DFT-r2SCAN gives ZnPtY [Pnma] a plasma frequency of 4.02 eV, an rms Fermi velocity ⟨v_F²⟩^(1/2) of 5.01 ×10⁵ m/s, an interconnect figure of merit ρλ of 16.5 ×10⁻¹⁶ Ω m², a plasma frequency along the direction where it is lowest of 2.67 eV, a plasma frequency along the direction where it is highest of 4.87 eV and a ρλ product along the best axis of 10.8 ×10⁻¹⁶ Ω m².
DFT-r2SCAN gives IrRu3Ti4 [Pmmm] a plasma frequency of 4.10 eV, an rms Fermi velocity ⟨v_F²⟩^(1/2) of 5.19 ×10⁵ m/s, an interconnect figure of merit ρλ of 15.6 ×10⁻¹⁶ Ω m², a plasma frequency along the direction where it is lowest of 3.49 eV, a plasma frequency along the direction where it is highest of 4.62 eV and a ρλ product along the best axis of 11.6 ×10⁻¹⁶ Ω m².
DFT-r2SCAN gives Ca2MgPd4As3 [P-4m2] a plasma frequency of 3.67 eV, an rms Fermi velocity ⟨v_F²⟩^(1/2) of 4.54 ×10⁵ m/s, an interconnect figure of merit ρλ of 17.2 ×10⁻¹⁶ Ω m², a plasma frequency along the direction where it is lowest of 3.61 eV, a plasma frequency along the direction where it is highest of 3.78 eV and a ρλ product along the best axis of 16.4 ×10⁻¹⁶ Ω m².
DFT-r2SCAN gives Nb2MnPd [P4/mmm] a plasma frequency of 4.32 eV, an rms Fermi velocity ⟨v_F²⟩^(1/2) of 5.13 ×10⁵ m/s, an interconnect figure of merit ρλ of 14.1 ×10⁻¹⁶ Ω m², a plasma frequency along the direction where it is lowest of 2.14 eV, a plasma frequency along the direction where it is highest of 5.08 eV and a ρλ product along the best axis of 10.3 ×10⁻¹⁶ Ω m².
DFT-r2SCAN predicts that KMg3C4O12 [R32] has a plasma frequency of 0.26 eV, an rms Fermi velocity ⟨v_F²⟩^(1/2) of 0.33 ×10⁵ m/s, an interconnect figure of merit ρλ of 267 ×10⁻¹⁶ Ω m², a plasma frequency along the direction where it is lowest of 0.12 eV, a plasma frequency along the direction where it is highest of 0.31 eV and a ρλ product along the best axis of 197 ×10⁻¹⁶ Ω m².
DFT-r2SCAN predicts that In3Na2Ge [Cm] has a plasma frequency of 3.72 eV, an rms Fermi velocity ⟨v_F²⟩^(1/2) of 7.51 ×10⁵ m/s, an interconnect figure of merit ρλ of 27.5 ×10⁻¹⁶ Ω m², a plasma frequency along the direction where it is lowest of 3.16 eV, a plasma frequency along the direction where it is highest of 4.32 eV and a ρλ product along the best axis of 20.6 ×10⁻¹⁶ Ω m².
DFT-r2SCAN predicts that Y2NiP [Amm2] has a plasma frequency of 2.82 eV, an rms Fermi velocity ⟨v_F²⟩^(1/2) of 3.16 ×10⁵ m/s, an interconnect figure of merit ρλ of 21.4 ×10⁻¹⁶ Ω m², a plasma frequency along the direction where it is lowest of 1.93 eV, a plasma frequency along the direction where it is highest of 3.79 eV and a ρλ product along the best axis of 13.1 ×10⁻¹⁶ Ω m².
DFT-r2SCAN gives Cr2FeIr3 [Cmmm] a plasma frequency of 4.03 eV, an rms Fermi velocity ⟨v_F²⟩^(1/2) of 3.62 ×10⁵ m/s, an interconnect figure of merit ρλ of 11.7 ×10⁻¹⁶ Ω m², a plasma frequency along the direction where it is lowest of 3.17 eV, a plasma frequency along the direction where it is highest of 4.72 eV and a ρλ product along the best axis of 8.70 ×10⁻¹⁶ Ω m².
DFT-r2SCAN gives Rh6MnW [P4/mmm] a plasma frequency of 5.45 eV, an rms Fermi velocity ⟨v_F²⟩^(1/2) of 4.91 ×10⁵ m/s, an interconnect figure of merit ρλ of 8.72 ×10⁻¹⁶ Ω m², a plasma frequency along the direction where it is lowest of 4.89 eV, a plasma frequency along the direction where it is highest of 5.70 eV and a ρλ product along the best axis of 8.11 ×10⁻¹⁶ Ω m².
r2SCAN+rVV10 predicts that CrBiSe2 [P2_1/m] has a plasma frequency of 4.34 eV, an rms Fermi velocity ⟨v_F²⟩^(1/2) of 11.0 ×10⁵ m/s, an interconnect figure of merit ρλ of 29.1 ×10⁻¹⁶ Ω m², a plasma frequency along the direction where it is lowest of 0.93 eV, a plasma frequency along the direction where it is highest of 5.46 eV and a ρλ product along the best axis of 18.4 ×10⁻¹⁶ Ω m².
DFT-r2SCAN predicts that Hf2ZnIn [P4/mmm] has a plasma frequency of 4.04 eV, an rms Fermi velocity ⟨v_F²⟩^(1/2) of 3.95 ×10⁵ m/s, an interconnect figure of merit ρλ of 13.1 ×10⁻¹⁶ Ω m², a plasma frequency along the direction where it is lowest of 2.89 eV, a plasma frequency along the direction where it is highest of 4.50 eV and a ρλ product along the best axis of 11.1 ×10⁻¹⁶ Ω m².
DFT-r2SCAN gives SnCu2Zr2SiAs2 [P-4m2] a plasma frequency of 2.82 eV, an rms Fermi velocity ⟨v_F²⟩^(1/2) of 6.33 ×10⁵ m/s, an interconnect figure of merit ρλ of 40.5 ×10⁻¹⁶ Ω m², a plasma frequency along the direction where it is lowest of 1.83 eV, a plasma frequency along the direction where it is highest of 3.20 eV and a ρλ product along the best axis of 32.9 ×10⁻¹⁶ Ω m².
DFT-r2SCAN gives OsSr3O6 [P-1] a plasma frequency of 0.52 eV, an rms Fermi velocity ⟨v_F²⟩^(1/2) of 0.90 ×10⁵ m/s, an interconnect figure of merit ρλ of 200 ×10⁻¹⁶ Ω m², a plasma frequency along the direction where it is lowest of 0.30 eV, a plasma frequency along the direction where it is highest of 0.62 eV and a ρλ product along the best axis of 151 ×10⁻¹⁶ Ω m².
DFT-r2SCAN predicts that CuNi4La [P-6m2] has a plasma frequency of 3.35 eV, an rms Fermi velocity ⟨v_F²⟩^(1/2) of 2.89 ×10⁵ m/s, an interconnect figure of merit ρλ of 15.0 ×10⁻¹⁶ Ω m², a plasma frequency along the direction where it is lowest of 3.08 eV, a plasma frequency along the direction where it is highest of 3.84 eV and a ρλ product along the best axis of 11.6 ×10⁻¹⁶ Ω m².
DFT-r2SCAN predicts that Pa2N2Po [I4/mmm] has a plasma frequency of 1.26 eV, an rms Fermi velocity ⟨v_F²⟩^(1/2) of 1.22 ×10⁵ m/s, an interconnect figure of merit ρλ of 41.9 ×10⁻¹⁶ Ω m², a plasma frequency along the direction where it is lowest of 1.20 eV, a plasma frequency along the direction where it is highest of 1.28 eV and a ρλ product along the best axis of 41.1 ×10⁻¹⁶ Ω m².
DFT-r2SCAN gives AlNbTa2B8 [P6/mmm] a plasma frequency of 6.01 eV, an rms Fermi velocity ⟨v_F²⟩^(1/2) of 7.28 ×10⁵ m/s, an interconnect figure of merit ρλ of 10.5 ×10⁻¹⁶ Ω m², a plasma frequency along the direction where it is lowest of 5.01 eV, a plasma frequency along the direction where it is highest of 6.44 eV and a ρλ product along the best axis of 8.87 ×10⁻¹⁶ Ω m².
DFT-r2SCAN gives Ti6ZnAl2 [C2/m] a plasma frequency of 2.08 eV, an rms Fermi velocity ⟨v_F²⟩^(1/2) of 2.24 ×10⁵ m/s, an interconnect figure of merit ρλ of 27.2 ×10⁻¹⁶ Ω m², a plasma frequency along the direction where it is lowest of 1.35 eV, a plasma frequency along the direction where it is highest of 2.90 eV and a ρλ product along the best axis of 14.8 ×10⁻¹⁶ Ω m².
DFT-r2SCAN predicts that Mg2IrGa3 [R-3m] has a plasma frequency of 5.19 eV, an rms Fermi velocity ⟨v_F²⟩^(1/2) of 6.87 ×10⁵ m/s, an interconnect figure of merit ρλ of 13.8 ×10⁻¹⁶ Ω m², a plasma frequency along the direction where it is lowest of 5.06 eV, a plasma frequency along the direction where it is highest of 5.25 eV and a ρλ product along the best axis of 13.5 ×10⁻¹⁶ Ω m².
DFT-r2SCAN predicts that Sc6SbP3S2 [C2/m] has a plasma frequency of 3.92 eV, an rms Fermi velocity ⟨v_F²⟩^(1/2) of 6.12 ×10⁵ m/s, an interconnect figure of merit ρλ of 20.3 ×10⁻¹⁶ Ω m², a plasma frequency along the direction where it is lowest of 3.61 eV, a plasma frequency along the direction where it is highest of 4.09 eV and a ρλ product along the best axis of 18.5 ×10⁻¹⁶ Ω m².
DFT-r2SCAN gives Ca4IrBi [C2/c] a plasma frequency of 1.84 eV, an rms Fermi velocity ⟨v_F²⟩^(1/2) of 3.11 ×10⁵ m/s, an interconnect figure of merit ρλ of 47.9 ×10⁻¹⁶ Ω m², a plasma frequency along the direction where it is lowest of 1.49 eV, a plasma frequency along the direction where it is highest of 2.11 eV and a ρλ product along the best axis of 36.2 ×10⁻¹⁶ Ω m².
r2SCAN+rVV10 predicts that IrRh2Ba8 [C2/m] has a plasma frequency of 1.63 eV, an rms Fermi velocity ⟨v_F²⟩^(1/2) of 2.57 ×10⁵ m/s, an interconnect figure of merit ρλ of 50.7 ×10⁻¹⁶ Ω m², a plasma frequency along the direction where it is lowest of 1.33 eV, a plasma frequency along the direction where it is highest of 1.91 eV and a ρλ product along the best axis of 40.5 ×10⁻¹⁶ Ω m².
DFT-r2SCAN gives Ni2Ca3Si7 [Cmmm] a plasma frequency of 4.66 eV, an rms Fermi velocity ⟨v_F²⟩^(1/2) of 5.73 ×10⁵ m/s, an interconnect figure of merit ρλ of 13.8 ×10⁻¹⁶ Ω m², a plasma frequency along the direction where it is lowest of 2.75 eV, a plasma frequency along the direction where it is highest of 5.46 eV and a ρλ product along the best axis of 10.0 ×10⁻¹⁶ Ω m².
DFT-r2SCAN gives Ba2AgGe3 [Fddd] a plasma frequency of 0.20 eV, an rms Fermi velocity ⟨v_F²⟩^(1/2) of 1.27 ×10⁵ m/s, a plasma frequency along the direction where it is lowest of 0.15 eV and a plasma frequency along the direction where it is highest of 0.23 eV.
DFT-r2SCAN predicts that ZnGa2Al4 [P21/m] has a plasma frequency of 9.04 eV, an rms Fermi velocity ⟨v_F²⟩^(1/2) of 12.0 ×10⁵ m/s, an interconnect figure of merit ρλ of 7.67 ×10⁻¹⁶ Ω m², a plasma frequency along the direction where it is lowest of 8.61 eV, a plasma frequency along the direction where it is highest of 9.72 eV and a ρλ product along the best axis of 6.72 ×10⁻¹⁶ Ω m².
r2SCAN+rVV10 predicts that Ag3K4Br10 [I4/mmm] has a plasma frequency of 2.38 eV, an rms Fermi velocity ⟨v_F²⟩^(1/2) of 4.78 ×10⁵ m/s, an interconnect figure of merit ρλ of 49.0 ×10⁻¹⁶ Ω m², a plasma frequency along the direction where it is lowest of 0.37 eV, a plasma frequency along the direction where it is highest of 2.90 eV and a ρλ product along the best axis of 33.3 ×10⁻¹⁶ Ω m².
DFT-r2SCAN gives AlAu3Pd3 [Cmmm] a plasma frequency of 5.23 eV, an rms Fermi velocity ⟨v_F²⟩^(1/2) of 8.06 ×10⁵ m/s, an interconnect figure of merit ρλ of 15.3 ×10⁻¹⁶ Ω m², a plasma frequency along the direction where it is lowest of 5.01 eV, a plasma frequency along the direction where it is highest of 5.52 eV and a ρλ product along the best axis of 13.8 ×10⁻¹⁶ Ω m².
DFT-r2SCAN gives SrCuAu4Zn2 [R-3m] a plasma frequency of 5.78 eV, an rms Fermi velocity ⟨v_F²⟩^(1/2) of 9.34 ×10⁵ m/s, an interconnect figure of merit ρλ of 14.3 ×10⁻¹⁶ Ω m², a plasma frequency along the direction where it is lowest of 3.09 eV, a plasma frequency along the direction where it is highest of 6.73 eV and a ρλ product along the best axis of 10.7 ×10⁻¹⁶ Ω m².
DFT-r2SCAN predicts that Ti12SnSb3 [Pmmm] has a plasma frequency of 2.58 eV, an rms Fermi velocity ⟨v_F²⟩^(1/2) of 2.26 ×10⁵ m/s, an interconnect figure of merit ρλ of 19.8 ×10⁻¹⁶ Ω m², a plasma frequency along the direction where it is lowest of 2.56 eV, a plasma frequency along the direction where it is highest of 2.63 eV and a ρλ product along the best axis of 18.8 ×10⁻¹⁶ Ω m².
DFT-r2SCAN gives ZnNi4La2Sb3 [P-4m2] a plasma frequency of 3.60 eV, an rms Fermi velocity ⟨v_F²⟩^(1/2) of 4.30 ×10⁵ m/s, an interconnect figure of merit ρλ of 17.3 ×10⁻¹⁶ Ω m², a plasma frequency along the direction where it is lowest of 2.79 eV, a plasma frequency along the direction where it is highest of 3.95 eV and a ρλ product along the best axis of 14.1 ×10⁻¹⁶ Ω m².
DFT-r2SCAN gives Ru2AgZn9 [P4/mmm] a plasma frequency of 4.16 eV, an rms Fermi velocity ⟨v_F²⟩^(1/2) of 5.32 ×10⁵ m/s, an interconnect figure of merit ρλ of 16.3 ×10⁻¹⁶ Ω m², a plasma frequency along the direction where it is lowest of 3.32 eV, a plasma frequency along the direction where it is highest of 4.52 eV and a ρλ product along the best axis of 13.9 ×10⁻¹⁶ Ω m².
DFT-r2SCAN predicts that CoZrSc [Cm] has a plasma frequency of 2.08 eV, an rms Fermi velocity ⟨v_F²⟩^(1/2) of 1.88 ×10⁵ m/s, an interconnect figure of merit ρλ of 23.5 ×10⁻¹⁶ Ω m², a plasma frequency along the direction where it is lowest of 1.79 eV, a plasma frequency along the direction where it is highest of 2.29 eV and a ρλ product along the best axis of 18.3 ×10⁻¹⁶ Ω m².
DFT-r2SCAN predicts that Ca2Ir3PtGa4 [P-4m2] has a plasma frequency of 4.18 eV, an rms Fermi velocity ⟨v_F²⟩^(1/2) of 5.94 ×10⁵ m/s, an interconnect figure of merit ρλ of 17.2 ×10⁻¹⁶ Ω m², a plasma frequency along the direction where it is lowest of 3.27 eV, a plasma frequency along the direction where it is highest of 4.56 eV and a ρλ product along the best axis of 14.4 ×10⁻¹⁶ Ω m².